First-principles data

layered hexagonal (held flat) GaN with Gd on 33.3% of the cation sites, clamped to the wurtzite phase's (0001) plane at +3% biaxial strain, one quasi-random Ga32Gd16N48 cell by HSE06 on r2SCAN+rVV10 geometries (remark: not checked against measurements; 4f levels left out) -> E$_{VBM}$ − E$_{VBM}$(wurtzite film), aligned at the anions 0.45 eV, energy of the lowest unoccupied state measured from the wurtzite film's, with the anions as the common reference 0.11 eV